Calculated properties

## K2NiF4-type Sr₂VO₄
PBE+U results
crystal density: 5.02 g cm⁻³

## sodium gold antimonide Na₅AuSb₂ (P6₃/mmc)
r2SCAN meta-GGA results
volume per atom: 29.1 Å³ per atom

## Rb₃Cr(O₂)₄ (I4̄2m)
r2SCAN meta-GGA results
volume per atom: 15.8 Å³ per atom

## Ba3Ti2O6 (I4/mmm), double counting: fixed, kelvin: 600
PBEsol+DMFT at 600 K with a fixed double counting results
DMFT magnetic-ion character of the band-edge states (lesser of the two edge values, 0 if there is no gap or a broad band defines it): 0.0 %

## cobalt chromium oxide CoCrO₄ (I4̄)
r2SCAN+U results
maximum atomic magnetic moment μ_max: 2.46 Bohr magnetons
net magnetization: 0.00 T
energy change from FM to the most stable non-FM ordering: -9 meV per magnetic atom

## lithium beryllium chloride Li₂BeCl₄ (I4̄2m)
DD-r2SCANH results
DD-r²SCANH E_g(min. direct) − E_g(fundamental): 0.06 eV

## titanium palladium germanide TiPdGe (P2₁/m)
r2SCAN meta-GGA results
magnetization M: 0.00 μB/atom

## strontium nickel platinum antimonide SrNi₄PtSb₃ (Amm2)
r2SCAN meta-GGA results
formation enthalpy: -0.41 eV atom⁻¹

## barium chromium oxide Ba₃Cr₂O₈ (C2), transition: Curie
r2SCAN fit to orders, Monte Carlo results
Curie temperature from exchange parameters fitted to energies of magnetic configurations: 23 K

## La2PdSe4 (P21/c)
r2SCAN+rVV10 results
magnetization M: 0.00 μB/atom

## zirconium oxide Zr₅O (P3̄)
r2SCAN meta-GGA results
crystal density: 6.57 g cm⁻³
cohesive energy (E_coh): 6.19 eV atom⁻¹
density of states at the Fermi level: 0.841 per eV per atom

## Cu2TiO3 (C2/m)
HSE06 hybrid DFT results
calculated E_gap: 2.22 eV